First-principles data

monoclinic hafnium oxide (#14), C_O–Si_Hf center, q = +4, 3-coordinate O site, point group C1 by HSE06 at r2SCAN's lattice → average distance between the defect C atom and 2 neighboring O atoms 1.271 Å, average distance between the defect Si atom and 2 neighboring O atoms 1.717 Å